Simulation summary

Compound  Space group  Case  Functional  Remark  Result
hexagonal Si2 Ta1  P6₂22, No. 180  tungsten interstitial  r²SCAN  not checked against measurements  solution energy (against bulk W) 5.73 eV
TiTaN2  I41/amd  Mo on Ti's site, an ordered alloy  RPBE on r2SCAN geometries  not checked against measurements  solution energy (against bulk Mo and bulk Ti) 3.08 eV